- scandium(III) selenide (Sc₂Se₃), sheet, bilayer, one layer rotated by 180°, Se over deeper-lying Se: HSE06+D3 calculated bandgap energy 2.33 eV
- HfZrGe2 [P21/m], 4 + 4 superlattice: r²SCAN mass density 9.324 g/cm3, nearest-neighbor distance averaged over all atoms 2.690 angstrom, unit cell dimension a 7.031 angstrom, unit-cell parameter b 3.917 angstrom, c-axis lattice parameter 10.73 angstrom, β (conventional cell) 90.01 deg
- InGa₃P₂As₂ [P4̄m2]: PET-OMat-S (machine-learned potential) V/N 23.6 Å3/atom
- Nb₄Cr₂IrRh [P4/mmm], 2/2 superlattice: r2SCAN-L density of electronic states g(E) within roughly 0.4 eV on either side of the Fermi level 0.791 states/eV per atom
- Ge₂BiAsSe₂ [P2₁/m], 2/2 superlattice: HSE06+D3(BJ) (remark: doubtful: it includes the strain energy of another functional's geometry) formation enthalpy -0.07 eV/atom
- Mg2C3 [C2/m]: HSE06 V/N 10.8 Å3/atom
- LuSe₂ [P4/nmm]: PET-OMat-S (machine-learned potential) formation enthalpy -1.45 eV/atom
- titanium tin carbide MAX phase [P6₃/mmc]: OFR2 (remark: doubtful: it includes the strain energy of another functional's geometry) formation enthalpy -0.83 eV/atom
- NiSnBi₂ [P3m1]: PBEsol density of electronic states g(E) within roughly 0.4 eV on either side of the Fermi level 0.591 states/eV per atom
- Mn₄Al₂InGa [P4/mmm], 1/1 superlattice: HSE06 magnetization M 1.73 μB per atom
- LaYZn2As2O2 [P21/m], 2 + 2 superlattice: HSE06 calculated bandgap energy 1.61 eV
- ZrTiGaC [Pm], 1 + 1 superlattice: SevenNet-0 (machine-learned potential) formation enthalpy -0.75 eV/atom